Computed values

r²SCAN+SOC gives ordered SnS1.25Se0.25Te0.5 (Pm) a density of states within about 0.4 eV of the Fermi level of 0.191 states/eV per atom. r²SCAN gives Pd3Au (I4/mmm) a density of states within about 0.4 eV of the Fermi level of 1.387 states/eV per atom. r²SCAN gives MnPt3Sb8 (R-3) (remark: not the ground state) a net magnetic moment of 0.25 μB/atom. GGA-PBEsol gives a film with its surfaces parallel to the (101) planes of Pd4Ag3 (~8 Å slab cut parallel to {771} of the cubic parent structure, with Au occupying the outermost Ag sites) a density of states within about 0.2 eV of the Fermi level of 0.986 states/eV per atom.